r2SCAN+U+rVV10 gives Mo3SeCl7 [Cm] an average Bader charge of Mo of 1.53 e, an average Bader charge of Se of -0.54 e and an average Bader charge of Cl of -0.58 e.
r2SCAN gives NiPt3Al4 [R3, no. 146] an average Bader charge of Ni of -0.98 e, an average Bader charge of Pt of -2.46 e and an average Bader charge of Al of 2.09 e.